First-principles data

When monoclinic F₆H₆HfO₂ (space group C2/c) is calculated with r²SCAN+rVV10, the mean Bader charge (Hf) is 2.92 e, the mean Bader charge (O) is -1.27 e, the mean Bader charge (H) is 0.70 e and the mean Bader charge (F) is -0.76 e.
We ran DFT-r2SCAN on trigonal BiCrO₆Po (space group P3̄1c) and found that its electron mass (in the ab plane) is 1.6 m_e and its electron mass (along c) is 1.8 m_e.
When triclinic copper chromium chloride Cu₂CrCl₆ (space group P1̄) is calculated with r²SCAN+U+rVV10, the volume is 21 Å³/atom.
When monoclinic rubidium copper mercury fluoride Rb₂Cu₃HgF₁₂ (space group C2/m) is calculated with DFT-r2SCAN, the energy of formation is -2.1 eV/atom.
We ran DFT-r2SCAN on Fe2Co4GaSi (space group R-3m) and found that its energy of formation is -0.4 eV/atom.
When AmCl4 (space group P-1) is calculated with r²SCAN+rVV10 shifted to the HSE06 gap, the refractive index at long wavelengths is 1.90, the electronic permittivity is 3.60, the refractive index at 589 nm is 1.97, the birefringence at long wavelengths is 0.335, the birefringence at 589 nm is 0.396 and the onset of direct absorption at 1 per μm is 2.76 eV.
When tetragonal CuOPdSe (space group P4/nmm) is calculated with DFT-r2SCAN, the resistivity times mean free path along worst axis is 20.1 ×10⁻¹⁶ Ω m².
When monoclinic Sr-Pd-In compound Sr₂Pd₂In (space group C2/c) is calculated with DFT-r2SCAN, the shear modulus is 23.6 GPa, the Young's modulus is 61.8 GPa, the Poisson ratio is 0.31, the density is 6.50 g/cm³, the hydrostatic bulk modulus is 54.5 GPa and the universal anisotropy index is 0.24.